Simulation summary

hexagonal ScHfN in P-6m2, No. 187; PET-OMAD-S (machine-learned potential); bulk modulus B: 122 GPa